DFT results

formula & space group & case & theory & remark & result & lab value \\
\hline
Zn$_3$SiGe$_2$N$_6$ & C2/m & - & DFT (PBEsol) & - & transverse sound velocity v$_t$ of the polycrystalline aggregate 3.976 km/s; θ$_D$^el 630.5 K & - \\
Mn$_2$CdS$_4$ & Fd-3m & - & PW91 & not the ground state; doubtful: it includes the strain energy of another functional's geometry & E$_f$ -0.65 eV/atom & - \\
ZrSSe & Imma & (1 1 0) slab, 8.0 Å thick & r2SCAN meta-GGA & - & ionization potential 5.85 eV & - \\
B1 CsF & - & (1 1 0) slab, 4.3 Å thick & HSE06 hybrid DFT & - & calculated energy band gap 5.78 eV & bulk CsF (Fm-3m): band gap = 10.0 eV \\
pseudobrookite-type Ti$_2$MgO$_5$ & - & (0 0 1) slab, 10.1 Å thick & DFT (PBE) & - & mean nearest-neighbor separation 1.852 Å; slab thickness d between the centres of the outermost atoms 9.076 Å; minimum interatomic distance 1.685 Å & - \\
Ge$_4$SSe$_3$ & - & freestanding sheet & HSE03 & - & conduction band minimum below the vacuum level 3.08 eV & - \\
rock-salt ZrN & Fm-3m & - & DFT (PBE) & - & near-Fermi-level density of states (DOS, window half-width ≈ 0.2 eV) 0.324 states/eV per atom; average v$_F$ 10.44 10⁵ m/s & - \\
TaS$_2$ & R-3m & freestanding sheet, layer count 5 & PBE+D3(BJ) & - & near-Fermi-level density of states (DOS, window half-width ≈ 0.2 eV) 0.478 states/eV per atom & - \\
MoW$_2$TaSe$_8$ & Pmm2 & neutral W monovacancy (V$_{W}$) (site 2 of 2), 24-site supercell, all Δμ = 0 relative to the elemental phases & DFT (PBE) & doubtful: it includes the strain energy of another functional's geometry & E$_{form}$ 4.57 eV & - \\
GeSi2C2Sn & Cm & (010) surface, 3.4 Å film & r2SCAN meta-GGA & - & conduction band minimum below the vacuum level 3.60 eV & - \\
Ga$_3$InS$_4$ & P3m1 & neutral Ga monovacancy (V$_{Ga}$) (site 1 of 3), 32-site supercell, all Δμ = 0 relative to the elemental phases & MACE-MPA-0+D3(BJ) (machine-learned potential) & - & E$_{form}$ 2.41 eV & - \\
AlGa$_2$P$_3$ & P3m1 & neutral P on the Ga site (P$_{Ga}$) (site 1 of 2), 24-atom host supercell & DFT (PBEsol) & - & average outward displacement of the defect's nearest neighbors -0.032 Å; maximum host-atom displacement Δr$_{max}$ 0.141 Å & - \\